DFT results

Crystal & Space group & Method & Remark & Hole mass (harmonic mean over directions) [m_e] \\
\hline
rhombohedral CsNa₂LaCl₆ & R3 & PBEsol & doubtful & 2.735 \\